Calculated properties

r²SCAN, of the electrons alone, at long wavelengths gives SnTe [Pnma] a birefringence magnitude of 0.739 and a refractive index of 4.494. When SnTe (Fm-3m) is measured, the refractive index is 6.5 (at 1000 nm, 298 K).